Computed values

Q: What does hybrid DFT (HSE06) give for a C dangling bond (backed by three Si) near the interface of SiO2 on the polar faces of 4H-SiC (1.0 Å into the 4H-SiC from interface 2, the C face, (000-1), of 4H-SiC against SiO2) (remark: one site in one model)?
A: The net spin moment (charge state 0) is 1 μB, the length of the C atom's shortest bond, to Si (charge state 0) is 1.839 Å, the intrinsic atomic orbital (IAO) charge of the C atom (charge state 0) is -0.83 e and the largest Hirshfeld spin of one atom, on C (charge state 0) is 0.60 μB.

Q: What does hybrid DFT (HSE06) give for the oxygen vacancy with adjacent nitrogen substitution (2 N for 2 O) close to the interface of amorphous SiO$_{2}$ on amorphous InGaZnO$_{4}$ (model 2) (2.3 angstroms inside the InGaZnO$_{4}$ (amorphous) from interface 1) (remark: one site in one model; its depth differs with its charge)?
A: The net spin moment (charge state +2) is 0.00 μB.